Computed values

formula, space group, theory, plasma energy ħω_p [eV], square root of the mean-square Fermi velocity [×10⁵ m/s], resistivity–mean free path product (ρλ) [×10⁻¹⁶ Ω m²], plasma frequency along the direction where it is lowest [eV], plasma frequency along the direction where it is highest [eV], resistivity × MFP along the best axis [×10⁻¹⁶ Ω m²]
Sc2CoAl3, No. 194, r2SCAN, 1.85, 3.34, 51.9, 1.62, 2.24, 36.2
LaNiPdAl, No. 186, r2SCAN, 4.59, 5.10, 12.7, 3.60, 5.02, 11.1
Yb3Pd, No. 62, r2SCAN, 1.75, 2.03, 35.3, 1.39, 2.00, 29.0
Ni5Pt, Cmmm, r2SCAN, 6.57, 3.95, 5.77, 6.52, 6.65, 5.46
Ag3AlSn, No. 11, r2SCAN, 6.40, 9.68, 12.2, 4.92, 7.11, 9.98
La4MgNi2, No. 9, r2SCAN, 1.59, 1.69, 35.1, 1.43, 1.73, 30.8
CaScCu2, No. 123, r2SCAN, 5.08, 4.99, 9.92, 4.41, 5.39, 9.19
MgNi3As2, No. 12, r2SCAN, 2.52, 2.75, 23.4, 2.05, 3.06, 17.1
CaLa5Zn6, No. 65, r2SCAN, 3.06, 3.20, 19.1, 3.02, 3.09, 18.6
RhZn13, No. 12, r2SCAN, 5.51, 9.08, 16.4, 5.45, 5.57, 14.6
Zr2TiNi2Pd2As4, No. 6, r2SCAN, 0.97, 2.18, 125, 0.78, 1.06, 106
Ba3Al2Si2, No. 71, r2SCAN, 2.10, 3.69, 42.9, 0.61, 3.01, 22.4
Y2Cu7Al12, P-3, r2SCAN, 4.20, 5.97, 18.3, 3.37, 5.50, 11.8
BaCaGaGe, No. 38, r2SCAN, 2.16, 4.04, 43.7, 0.72, 3.27, 19.3
Ta5Nb2, I4/mmm, r2SCAN, 7.83, 5.75, 4.84, 7.04, 8.20, 4.33
PdPt3Cu2, No. 164, r2SCAN, 6.69, 5.70, 7.32, 4.22, 7.63, 5.72
CaCuAgGe2, I-4m2, r2SCAN, 5.59, 8.71, 14.2, 5.17, 6.35, 11.0
Lu3Ru2Hg, No. 123, r2SCAN, 5.49, 6.28, 11.0, 5.40, 5.66, 10.9
VPd2Pt4, No. 12, r2SCAN, 3.73, 2.97, 12.0, 3.50, 3.99, 10.7
Zr3Mn8In, P3m1, r2SCAN, 1.16, 1.13, 45.2, 1.12, 1.25, 39.6
Sr5Ca, Pmmn, r2SCAN, 3.01, 4.66, 27.6, 2.91, 3.10, 26.5
Mg2TiRh3, No. 65, r2SCAN, 4.42, 5.97, 15.7, 4.35, 4.51, 15.6
LaNiAl, No. 14, r2SCAN, 2.18, 3.22, 35.7, 1.85, 2.68, 26.4
NdAuSn, P63/mmc, r2SCAN, 2.40, 4.01, 42.8, 1.53, 2.74, 34.6
Pd12PtAu3, No. 123, r2SCAN, 5.10, 3.67, 9.47, 4.84, 5.23, 8.85
Ti2Rh9Pd, P4/mmm, r2SCAN, 4.72, 3.73, 9.29, 3.45, 5.23, 7.61
Pd12SiBi3, No. 123, r2SCAN, 3.48, 3.18, 15.2, 3.04, 3.68, 13.6
ordered CoAs0.75P0.25, No. 6, r2SCAN, 3.60, 4.40, 17.7, 3.00, 4.28, 12.6
YPd3Au4, No. 139, r2SCAN, 3.72, 4.22, 17.0, 3.12, 3.99, 14.7
La3Ge4Si2, No. 12, r2SCAN, 4.83, 5.97, 13.8, 3.35, 5.83, 10.1
CaY3Zr2N6, No. 12, r2SCAN, 3.78, 7.25, 25.6, 3.19, 4.10, 22.2
TiNbSi2As2, P4mm, r2SCAN, 3.49, 4.86, 20.6, 2.10, 4.01, 15.9